Calculated properties

According to HSEsol, a sheet of Zr4Se4Te3S (remark: doubtful: it includes the strain energy of another functional's geometry) has an E_mix (reference: ZrSeTe and ZrSeS sheets of the same type) of 0.685 meV atom⁻¹.